Simulation summary

crystal	case	method	remark	result
the gas-phase dissociative electron attachment e⁻ + C2H5I → CH2ICH2 + H⁻	parent molecule: iodoethane	PBE0-D3(BJ)//ωB97X-D3(BJ)	not checked against measurements	thermodynamic threshold (T = 0 K) 3.33 eV
atomic Br adsorbed on Si-terminated TiSi(210) (axes b < c < a)	-	detailed balance with unit sticking on r2SCAN+rVV10//rev-vdW-DF2	the same calculation in rev-vdW-DF2 missed its lab check on binding energies	log10(k_des/s⁻¹) at 200 °C -20.6; log10(k_des/s⁻¹) at 300 °C -14.6; log10(k_des/s⁻¹) at 400 °C -10.4
clean Ru(0001) surface	C atom (bonded to H, C and N, and to Ru of the surface; one of 2 alike) of intact adsorbed 1,3-dimethylimidazol-2-ylidene, surface coverage 0.99 nm⁻²	PBEsol ΔSCF on r2SCAN+rVV10 geometries	its lab check passed, but had no case like this	C 1s binding energy (referenced to the Fermi level, calibrated to one measured line) 285.38 eV
N on O's site in amorphous InGaZnO4	at an O site originally bonded to Ga at 1.88 Å, Ga at 1.96 Å, Zn at 2.08 Å, In at 2.28 Å	HISS	a learned potential made the glass; not checked against measurements, and a related check on crystals missed; a single hole may be bound too weakly; one site in one model	defect correlation energy U_eff -0.77 eV